DFT results

Sr2YHfO6 (space group No. 14) | r²SCAN (remark: metallic, and in good metals electrons carry most of the heat) | Pugh's ductility index (B/G) 2.16 | P-wave velocity V_P 5.85 km/s | transverse sound velocity 3.13 km/s | mean acoustic wave velocity 3.49 km/s | Θ_D 425 K | theoretical minimum κ_L 1.1 W/(m K)
ZrAlSi (space group Cmcm) | r²SCAN | ε″ (interband, 3 eV) 18 | ε″ (interband, 5 eV) 13